Calculated properties

r2SCAN gives ZrPd2Sb (space group P63/mmc) a volume per atom of 18.7 Å³ per atom. HSE06 gives the LaCo₂Ga₅(100) surface (space group #71) (9.9 Å slab) a workfunction of 4.33 eV.